When C-doped AlN (P63mc, 2.78% of Al sites substituted, 1.3×10²¹ cm⁻³) (supercell with periodic neutral dopants, lattice constants from r2SCAN for the undoped host, m site, no spin-orbit) is calculated with TASK on r2SCAN geometries (remark: not checked against measurements), the share of the conduction band edge on C is 10 % and the spin splitting of the conduction band edge (minority minus majority) is 0.258 eV.